Task: estimate the HSE06 result for Cu4IBr2Cl in #121.
Answer: calculated band gap Eg 2.37 eV

Q: What does HSE06 give for TlSrO2Br in #11?
A: The calculated band gap Eg is 3.18 eV.

Task: estimate the r²SCAN result for Sr9Sn3O2 in #164.
Answer: calculated band gap Eg 0.16 eV

Q: What does HSE06 give for Lu4(Te4O10)(SO4)4 in #2?
A: The calculated band gap Eg is 5.18 eV.

Q: What does HSE06 give for Cs2CdBr2Cl2 in #139?
A: The calculated band gap Eg is 4.06 eV.

Task: estimate the HSE06 result for Fe2HfF8 in I-42m.
Answer: calculated band gap Eg 4.19 eV

Q: What does HSE06 give for PTeO5 in #62?
A: The calculated band gap Eg is 0.00 eV.

Task: estimate the HSE06 result for TaBr2F2 in #71.
Answer: calculated band gap Eg 3.05 eV

Q: What does HSE06 give for Tl2PaU2S6 in C2/m?
A: The calculated band gap Eg is 1.10 eV.

Q: What does HSE06 give for MnInO3 in P63/mmc?
A: The calculated band gap Eg is 2.01 eV.

Q: What does HSE06 give for SnP2O6 in Pbca?
A: The calculated band gap Eg is 4.87 eV.

Q: What does HSE06 give for Li3NpO4 in #139?
A: The calculated band gap Eg is 3.06 eV.

Task: estimate the HSE06 result for LiCaVF6 in #149.
Answer: calculated band gap Eg 3.71 eV

Q: What does HSE06 give for rhombohedral PrOF (remark: 4f levels left out)?
A: The calculated band gap Eg is 5.92 eV.

Q: What does HSE06 give for Rb2CuBrF6 in #139?
A: The calculated band gap Eg is 1.92 eV.

Q: What does HSE06 give for NaCmCl4 in #2?
A: The calculated band gap Eg is 5.85 eV.